| Compound | System | Functional | Remark | Energy barrier measured from the adsorbed state [eV] | ΔETS with reactants at infinite separation as reference [eV] | Reverse activation energy from the adsorbed products [eV] | Overall energy barrier including desorption (largest rise from any state to a later one) [eV] |
|---|---|---|---|---|---|---|---|
| α-quartz SiO₂(101̄0), vicinal silanol coverage 7.6 nm⁻² | reaction O-H* + WF6 → O-WF5* + HF (first ligand exchange), 1.31 nm² surface cell | HSE06-D3(BJ)//r2SCAN+rVV10 | r2SCAN+rVV10 missed its lab check on barriers | 0.64 | 0.27 | 0.10 | 0.64 |